We ran r2SCAN on Ti2ZrCN2 (P3m1, No. 156) (-1% [1-100] uniaxial strain) and found that its density of states within about 0.2 eV of the Fermi level is 0.368 states/eV per atom, its energy relative to the unstrained cell is 1.565 meV/atom and its uniaxial stress, positive in tension is -4.408 GPa. When MnPTe3 (C2/m, No. 12) is calculated with SCAN, the density of states within about 0.2 eV of the Fermi level is 0.371 states/eV per atom and the largest spin moment on one atom is 3.263 μB. When L12 Ag3In (-0.8% (111) biaxial strain) is calculated with PBE (remark: doubtful), the density of states within about 0.2 eV of the Fermi level is 0.314 states/eV per atom and the energy relative to the unstrained cell is 0.066 meV/atom. We ran PBE on CuFeOTe (P4/nmm, No. 129) and found that its density of states within about 0.2 eV of the Fermi level is 0.894 states/eV per atom, its spin polarisation near the Fermi level is -56.32 % and its largest spin moment on one atom is 3.096 μB. When La2Ni2In (P4/mbm, No. 127) (strained +3% in shear between [110] and [001]) is calculated with LAK, the density of states within about 0.2 eV of the Fermi level is 0.670 states/eV per atom. When TiNiSi2 (P4/mmm, No. 123) (-0.75% (010) biaxial strain) is calculated with PBEsol, the density of states within about 0.2 eV of the Fermi level is 0.476 states/eV per atom and the mean Fermi velocity is 4.218 10⁵ m/s. We ran LDA (VWN) on CrHfN2 (P4/mmm, No. 123) and found that its density of states within about 0.2 eV of the Fermi level is 0.361 states/eV per atom, its mean Fermi velocity is 5.645 10⁵ m/s, its spin polarisation near the Fermi level is 15.91 % and its largest spin moment on one atom is 2.508 μB. We ran r2SCAN on SnSi4C3Ge2 (P3m1, No. 156) (pressure: 2.5 GPa) and found that its density of states within about 0.2 eV of the Fermi level is 0.128 states/eV per atom.